Simulation summary

DFT-PBE predicts that a neutral Se_S center (next to 2 Pt and 1 Sn) in SnPtS3Se (Ima2) (24-atom cell, from the pure elements) has a defect formation energy of 0.1 eV.
DFT-PBE gives a neutral H_i center in HfZrCN (R3m) (28-atom cell, from the pure elements) (remark: doubtful: it includes the strain energy of another functional's geometry) a defect formation energy of 1.4 eV.
MACE-MPA-0 (machine-learned potential) predicts that a neutral Ru vacancy (next to 4 Nb and 8 Ru) in TaNbRu6 (P4/mmm) (32-atom cell, from the pure elements) has a defect formation energy of 2.3 eV.
DFT (r2SCAN) predicts that a neutral Sn_i center in HfSn3S8 (Cm) (24-atom cell, from the pure elements) (remark: doubtful: it includes the strain energy of another functional's geometry) has a defect formation energy of 0.6 eV.
DFT (r2SCAN) predicts that a neutral Al-on-P antisite (site 2 of 2) in Al6P2AsSb3 (Pmm2) (24-atom cell, from the pure elements) has a defect formation energy of 3.9 eV.
DFT-PBE predicts that a neutral Se_S center in NbWSSe3 (P3m1) (24-atom cell, from the pure elements) (remark: doubtful: it includes the strain energy of another functional's geometry) has a defect formation energy of 0.5 eV.
r2SCAN+rVV10 gives a neutral V_Be center (12-fold site) in Be12Ti (C2/m) (26-atom cell, Ti-rich) (remark: doubtful: it includes the strain energy of another functional's geometry) a defect formation energy of 1.6 eV.
SevenNet-l3i5 (machine-learned potential) gives a neutral Al_Sb center in Al2PSb (P-4m2) (32-atom cell, from the pure elements) a defect formation energy of 1.5 eV.
MACE-MPA-0 (machine-learned potential) predicts that a neutral V_Al center in AgAl (Pmmn) (under -1.2% of biaxial strain in the (010) plane, 32-atom cell, Ag-rich) has a defect formation energy of 0.4 eV.
DFT-PBEsol gives a neutral Y_Tl center in antiperovskite Y3TlC (40-atom cell, from the pure elements) a defect formation energy of 3.4 eV.
DFT-PBEsol gives a neutral Ga vacancy in GaAl5N6 (P3m1) (48-atom cell, from the pure elements) a defect formation energy of 7.6 eV.
PET-OMat-S (machine-learned potential) predicts that a neutral Al_i center in Al3P2As (P1) (24-atom cell, from the pure elements) has a defect formation energy of 3.4 eV.